compound	space group	system	functional	remark	substitution energy [eV]
Ba3SnO	Imma	S substituting for O, 1 in 6	PBEsol	-	2.01
In4Al3P6As	R3m, no. 160	Ge_In (site 1 of 4), 1/12 substitution	HSE06	doubtful: it includes the strain energy of another functional's geometry	1.56
Nb3B2	P4/mbm, no. 127	Br_B, 1/12 substitution	TM	doubtful: it includes the strain energy of another functional's geometry	4.08
Si2GeSn	Ama2, no. 40	P_Ge, 1/8 substitution	PET-OMAD-S+D3(BJ) (machine-learned potential)	-	0.32
SnPt4S10	P-1, no. 2	Rh_Pt (site 2 of 2), 1/8 substitution	rVV10	-	0.08
ThSi2-type yttrium disilicide	I4_1/amd, no. 141	Zr_Y, 1/10 substitution	r2SCAN	-	1.03
TaW4Mo	P2_1/m, no. 11	Ti_Ta, 1/4 substitution	r2SCAN+SOC	doubtful: it includes the strain energy of another functional's geometry	0.02
Pb3SnS4	Pm, no. 6	Bi_Sn, 1/4 substitution	r2SCAN+rVV10	doubtful	0.72
LiLaPtSn	F-43m, no. 216	Ag_Pt, 1/8 substitution	WC	doubtful: it includes the strain energy of another functional's geometry	1.71
Ti8C4O3	C2/m, no. 12	Si_C (site 3 of 3), 1/8 substitution	PBEsol	-	3.71
MgAl2O4	Cmcm	Au substituting for Mg, 1 in 10	SevenNet-0 (machine-learned potential)	doubtful	7.06
InGaSeTe	-	Mg substituting for In in a sheet, 1 in 9	r2SCAN+rVV10	doubtful	0.01
Ni6AuIn3Sn2	Pmm2	Si substituting for Sn (site 1 of 2), 1 in 4	PBEsol	-	0.04
La9In3N2	P-3m1	C substituting for N, 1 in 4	PBEsol	-	2.52
Y6ZnTe2	P-62m, no. 189	S_Te, 1/6 substitution	BEEF-vdW	doubtful: it includes the strain energy of another functional's geometry	-0.17
La4Ga2Al	R-3m, no. 166	Cu_Ga, 1/8 substitution	HSE06	-	0.95
InGaP2	P-4m2, no. 115	Si_P (next to 4 In), 1/12 substitution	PBEsol	-	1.53
RuNiCu2Al4	Amm2, no. 38	Si_Al (site 1 of 2), 1/16 substitution	r2SCAN	-	0.72
C15 LaRh2	Fd-3m, no. 227	Ag_Rh, 1/16 substitution	LDA	doubtful: it includes the strain energy of another functional's geometry	0.71
CdHg2S2Se	C2, no. 5	Br_Se, 1/4 substitution	rVV10	-	0.07
A15 Nb3Si	Pm-3n	Cu substituting for Nb, 1 in 24	r2SCAN+rVV10+SOC	-	0.64
tantalum disilicide	P3_212, no. 153	Ni_Ta, 1/9 substitution	r2SCAN+rVV10	-	2.55
InAl5P3Sb3	P3m1, no. 156	Zn_In, 1/4 substitution	PET-OMat-S+D3(BJ) (machine-learned potential)	-	-0.45
elemental silicon-III	-	Ni_Si, 1/64 substitution	PBEsol	-	0.00
Sr2MnS2F2	P-4m2	Cr substituting for Mn, 1 in 4	r2SCAN	-	1.23
In3Ga2Al3As8	Cm, no. 8	Se_As (site 4 of 8), 1/24 substitution	SOGGA	doubtful: it includes the strain energy of another functional's geometry	0.08
LaScNiS3	P21/m	Cl substituting for S (4-fold site), 1 in 12	PET-OMat-S (machine-learned potential)	-	0.39
alpha′-Ag3In	Pm-3m	Ta substituting for Ag, 1 in 24	HSE06	doubtful	1.60
MgIrNiGa	F-43m	Pd substituting for Ni, 1 in 8	r2SCAN	-	-0.69
HfZr3S6Se2	P2/m, no. 10	vanadium incorporated on the zirconium sublattice (site 3 of 3), 1/6 substitution	MACE-MPA-0+D3(BJ) (machine-learned potential)	-	2.63
In5Ga3Sb8	P1, no. 1	Sn_Ga (site 3 of 3), 1/6 substitution	r2SCAN+D3(BJ)-ATM	doubtful	0.78
PtAuGa2	P-3m1	Cu substituting for Au, 1 in 9	PBEsol	-	0.50